Calculated properties

Calculations on CaCo<sub>2</sub>B<sub>2</sub> (Fddd) with r²SCAN yield a mean Bader basin volume (Ca) of 12.1 Å³, a mean Bader basin volume (Co) of 12.8 Å³ and a mean Bader basin volume (B) of 11.0 Å³.